First-principles data

According to r²SCAN, alpha-AgGaO2 [R-3m] has an isotropic shear modulus of 48.4 GPa, a tensile modulus (isotropic) of 132 GPa, a polycrystalline Poisson's ratio ν of 0.362, an elastic constant C11 of 256 GPa, an elastic constant C12 of 94.2 GPa and an elastic constant C13 of 80.1 GPa.

According to OFR2, fcc aluminum has an isotropic shear modulus of 40.7 GPa, a tensile modulus (isotropic) of 106 GPa, a polycrystalline Poisson's ratio ν of 0.303, an elastic constant C11 of 137 GPa, an elastic constant C12 of 66.2 GPa and an elastic constant C13 of 66.2 GPa. Experiment gives it a shear modulus of 26 GPa (bulk), a Young's modulus of 68.9 GPa (wire), a Poisson's ratio of 0.35 (refined aluminium), a C11 of 108 GPa (fcc, single crystal, 298 K) and a C12 of 62 GPa (fcc, single crystal, 298 K).

According to rev-vdW-DF2, scandium aluminate perovskite has an isotropic shear modulus of 123 GPa, a tensile modulus (isotropic) of 310 GPa, a polycrystalline Poisson's ratio ν of 0.259, an elastic constant C11 of 436 GPa, an elastic constant C12 of 150 GPa and an elastic constant C13 of 133 GPa. Experimentally, ScAlO3 (Pnma) has a shear modulus of 140 GPa (perovskite, isotropic aggregate).

At the GGA-PBE level, thenardite-type cadmium orthosilicate shows an isotropic shear modulus of 38.6 GPa, a tensile modulus (isotropic) of 104 GPa, a polycrystalline Poisson's ratio ν of 0.341, an elastic constant C11 of 158 GPa, an elastic constant C12 of 53.9 GPa and an elastic constant C13 of 120 GPa.